{"compound": "Ni1 O3 Sn1", "space_group": "R-3, #148", "system": "-2.25% [11-20] uniaxial strain", "method": "GGA-PBEsol", "volume per atom [A^3/atom]": 10.9}
{"compound": "Sn3 V1", "space_group": "I4/mmm, #139", "method": "GGA-PBEsol", "density of electronic states g(E) within roughly 0.2 eV on either side of the Fermi level [states/eV per atom]": 0.824, "⟨vF⟩ [10⁵ m/s]": 4.009, "spin polarisation in the vicinity of the Fermi level [%]": 39.61}
{"compound": "Ge1 Li2 Se3", "space_group": "Imm2, #44", "system": "biaxially strained by +2% in the (001) plane, cell otherwise fixed", "method": "HSE", "computed energy gap [eV]": 1.50}
{"compound": "As2 In7 P5", "space_group": "R3m, #160", "method": "GGA-PBEsol", "remark": "without LO-TO splitting", "highest optical phonon frequency at Γ [cm-1]": 325}
{"compound": "Au4 Bi1 Sb3 Sr4", "space_group": "P-43m, #215", "method": "r²SCAN", "formation energy per atom [eV/atom]": -0.86}
{"compound": "ordered SrS0.5Se0.5", "space_group": "P4/mmm, #123", "system": "biaxially strained by -2.25% in the (110) plane, cell otherwise fixed", "method": "GLLB-SC", "computed energy gap [eV]": 4.45}
{"compound": "Br2 Cl1 Nb1 O1", "space_group": "C2, #5", "system": "-1.6% [100] uniaxial strain", "method": "r²SCAN+D3(BJ)-ATM", "volume per atom [A^3/atom]": 25.2}
{"compound": "CsNa2P", "space_group": "R-3m", "method": "SCAN0", "computed direct band gap [eV]": 1.607}